With r2SCAN+rVV10, we obtain for Hg2O(NO3) in P21/c, monoclinic a principal component of the electric field gradient at the nitrogen site of 0.39 ×10²¹ V/m², an asymmetry parameter of the electric field gradient at N of 0.95, an absolute value of eQV_zz/h at the nitrogen nucleus of 0.194 MHz and a highest nuclear quadrupole resonance frequency of nitrogen of 0.191 MHz.
With r2SCAN, we obtain for Bi3OsO7 in P21 a principal component of the electric field gradient at the osmium site of -6.44 ×10²¹ V/m², an asymmetry parameter of the electric field gradient at Os of 0.25, an absolute value of eQV_zz/h at the osmium nucleus of 134 MHz and a highest nuclear quadrupole resonance frequency of osmium of 67.6 MHz.
With r2SCAN, we obtain for Y3Ir2Ge2 (yttrium iridium germanide) in Pbcm, orthorhombic a principal component of the electric field gradient at the iridium site of 29.1 ×10²¹ V/m², an asymmetry parameter of the electric field gradient at Ir of 0.18, an absolute value of eQV_zz/h at the iridium nucleus of 573 MHz and a highest nuclear quadrupole resonance frequency of iridium of 288 MHz.
Calculations on Sr2Pt2Ge in C2/c with r2SCAN yield a principal component of the electric field gradient at the platinum site of 37.9 ×10²¹ V/m² and an asymmetry parameter of the electric field gradient at Pt of 0.55.
With r2SCAN+U, we obtain for bismuth manganese trioxide in Pnma, orthorhombic a principal component of the electric field gradient at the bismuth site of -11.6 ×10²¹ V/m², an asymmetry parameter of the electric field gradient at Bi of 0.45, an absolute value of eQV_zz/h at the bismuth nucleus of 118 MHz, a highest nuclear quadrupole resonance frequency of bismuth of 19.3 MHz, a principal component of the electric field gradient at the manganese site of -0.92 ×10²¹ V/m² and an asymmetry parameter of the electric field gradient at Mn of 0.66.
With r2SCAN, we obtain for intermetallic Sc4Ir2Au in R-3m, rhombohedral a principal component of the electric field gradient at the iridium site of 1.40 ×10²¹ V/m², an asymmetry parameter of the electric field gradient at Ir of 0.00, an absolute value of eQV_zz/h at the iridium nucleus of 27.6 MHz, a highest nuclear quadrupole resonance frequency of iridium of 13.8 MHz, a principal component of the electric field gradient at the gold site of -1.36 ×10²¹ V/m² and an asymmetry parameter of the electric field gradient at Au of 0.00.
Calculations on intermetallic NiIrPt2 in Cmmm, orthorhombic with r2SCAN yield a principal component of the electric field gradient at the iridium site of 2.61 ×10²¹ V/m² and an asymmetry parameter of the electric field gradient at Ir of 0.77.
With r2SCAN, we obtain for Y2NiPtSi4 (yttrium nickel platinum silicide) in Amm2, orthorhombic a principal component of the electric field gradient at the platinum site of 2.80 ×10²¹ V/m² and an asymmetry parameter of the electric field gradient at Pt of 0.75.
With r2SCAN, we obtain for Ca3AuSn2 in P4/mmm a principal component of the electric field gradient at the gold site of 11.4 ×10²¹ V/m², an asymmetry parameter of the electric field gradient at Au of 0.00, an absolute value of eQV_zz/h at the gold nucleus of 150 MHz and a highest nuclear quadrupole resonance frequency of gold of 75.1 MHz.
With r2SCAN, we obtain for intermetallic Zr4CoAu in P4/mmm, tetragonal a principal component of the electric field gradient at the gold site of -18.3 ×10²¹ V/m² and an asymmetry parameter of the electric field gradient at Au of 0.00.
With r2SCAN, we obtain for Cs3K2IrO6 (cesium potassium iridium oxide) in C2/m, monoclinic a principal component of the electric field gradient at the iridium site of -10.8 ×10²¹ V/m² and an asymmetry parameter of the electric field gradient at Ir of 0.46.
With r2SCAN, we obtain for WRh2Pt in I4/mmm a principal component of the electric field gradient at the tungsten site of -0.34 ×10²¹ V/m², an asymmetry parameter of the electric field gradient at W of 0.00, a principal component of the electric field gradient at the platinum site of -8.90 ×10²¹ V/m² and an asymmetry parameter of the electric field gradient at Pt of 0.00.
With r2SCAN+rVV10, we obtain for Ra2HgO2Br2 in C2/m, monoclinic a principal component of the electric field gradient at the mercury site of -71.4 ×10²¹ V/m², an asymmetry parameter of the electric field gradient at Hg of 0.07, an absolute value of eQV_zz/h at the mercury nucleus of 669 MHz and a highest nuclear quadrupole resonance frequency of mercury of 335 MHz.
With r2SCAN, we obtain for Zr3NiPt2ZnGa2 in Amm2 a principal component of the electric field gradient at the platinum site of 39.2 ×10²¹ V/m² and an asymmetry parameter of the electric field gradient at Pt of 0.12.
With r2SCAN, we obtain for intermetallic Nb5Rh4Pt in P4/mmm, tetragonal a principal component of the electric field gradient at the platinum site of -8.78 ×10²¹ V/m² and an asymmetry parameter of the electric field gradient at Pt of 0.00.
With r2SCAN+rVV10, we obtain for Ca2AuSb (calcium gold antimonide) in P4/mmm, tetragonal a principal component of the electric field gradient at the gold site of -12.4 ×10²¹ V/m² and an asymmetry parameter of the electric field gradient at Au of 0.00.
With r2SCAN, we obtain for intermetallic Ti2IrCu in Cmcm, orthorhombic a principal component of the electric field gradient at the iridium site of -4.80 ×10²¹ V/m² and an asymmetry parameter of the electric field gradient at Ir of 0.15.
With r2SCAN, we obtain for intermetallic Ba2Mg3Pt2 in C2/m, monoclinic a principal component of the electric field gradient at the platinum site of 19.0 ×10²¹ V/m² and an asymmetry parameter of the electric field gradient at Pt of 0.65.
Calculations on intermetallic RhPtIn2 in P4/mmm, tetragonal with r2SCAN yield a principal component of the electric field gradient at the platinum site of -10.6 ×10²¹ V/m², an asymmetry parameter of the electric field gradient at Pt of 0.00 and a principal component of the electric field gradient at the rhodium site of -0.19 ×10²¹ V/m².
Calculations on intermetallic Ca7In2Ga in C2/c, monoclinic with r2SCAN yield a principal component of the electric field gradient at the indium site of 3.98 ×10²¹ V/m², an asymmetry parameter of the electric field gradient at In of 0.78, an absolute value of eQV_zz/h at the indium nucleus of 74.2 MHz, a highest nuclear quadrupole resonance frequency of indium of 11.7 MHz, a principal component of the electric field gradient at the gallium site of -3.54 ×10²¹ V/m² and an asymmetry parameter of the electric field gradient at Ga of 0.03.
Calculations on NiIr2Cu in P4mm with r2SCAN yield a principal component of the electric field gradient at the nickel site of 0.43 ×10²¹ V/m², an absolute value of eQV_zz/h at the nickel nucleus of 1.68 MHz and a highest nuclear quadrupole resonance frequency of nickel of 0.838 MHz.
Calculations on PdPtAuSn in I-4m2 with r2SCAN yield a principal component of the electric field gradient at the gold site of -11.9 ×10²¹ V/m², an asymmetry parameter of the electric field gradient at Au of 0.00, an absolute value of eQV_zz/h at the gold nucleus of 158 MHz and a highest nuclear quadrupole resonance frequency of gold of 78.8 MHz.
Calculations on ScOsB2 (scandium osmium boride) in Pnma, orthorhombic with r2SCAN yield a principal component of the electric field gradient at the osmium site of 17.2 ×10²¹ V/m² and an asymmetry parameter of the electric field gradient at Os of 0.49.
With r2SCAN, we obtain for intermetallic Pd2PtAl2 in Cmc21, orthorhombic a principal component of the electric field gradient at the platinum site of 9.24 ×10²¹ V/m² and an asymmetry parameter of the electric field gradient at Pt of 0.62.
Calculations on Y5SnSi2 in I4/mcm with r2SCAN yield a principal component of the electric field gradient at the tin site of 0.02 ×10²¹ V/m², a principal component of the electric field gradient at the silicon site of 2.21 ×10²¹ V/m² and an asymmetry parameter of the electric field gradient at Si of 0.44.
Calculations on Hg2ZnF8 (mercury zinc fluoride) in P-1, triclinic with r2SCAN+rVV10 yield a principal component of the electric field gradient at the mercury site of 7.83 ×10²¹ V/m², an asymmetry parameter of the electric field gradient at Hg of 0.77, an absolute value of eQV_zz/h at the mercury nucleus of 73.3 MHz and a highest nuclear quadrupole resonance frequency of mercury of 40.1 MHz.
With r2SCAN, we obtain for IrO2F in Cc, monoclinic a principal component of the electric field gradient at the iridium site of 15.5 ×10²¹ V/m², an asymmetry parameter of the electric field gradient at Ir of 0.95, an absolute value of eQV_zz/h at the iridium nucleus of 305 MHz and a highest nuclear quadrupole resonance frequency of iridium of 174 MHz.
Calculations on intermetallic BaPtZn3 in Imma, orthorhombic with r2SCAN yield a principal component of the electric field gradient at the platinum site of -3.99 ×10²¹ V/m² and an asymmetry parameter of the electric field gradient at Pt of 0.20.
With r2SCAN, we obtain for MnIr2Al8 in Immm a principal component of the electric field gradient at the iridium site of -13.2 ×10²¹ V/m² and an asymmetry parameter of the electric field gradient at Ir of 0.64.
Calculations on RbAg2Hg2F7 (rubidium silver mercury fluoride) in Immm, orthorhombic with r2SCAN yield a principal component of the electric field gradient at the mercury site of 10.6 ×10²¹ V/m², an asymmetry parameter of the electric field gradient at Hg of 0.46, an absolute value of eQV_zz/h at the mercury nucleus of 99.3 MHz and a highest nuclear quadrupole resonance frequency of mercury of 51.3 MHz.
With r2SCAN, we obtain for Ir2MnGa in P4/mmm a principal component of the electric field gradient at the iridium site of -6.25 ×10²¹ V/m², an asymmetry parameter of the electric field gradient at Ir of 0.48, an absolute value of eQV_zz/h at the iridium nucleus of 123 MHz and a highest nuclear quadrupole resonance frequency of iridium of 63.9 MHz.
With r2SCAN, we obtain for Nb2FeAu in P4/mmm a principal component of the electric field gradient at the gold site of -13.3 ×10²¹ V/m², an asymmetry parameter of the electric field gradient at Au of 0.18, an absolute value of eQV_zz/h at the gold nucleus of 175 MHz and a highest nuclear quadrupole resonance frequency of gold of 88.2 MHz.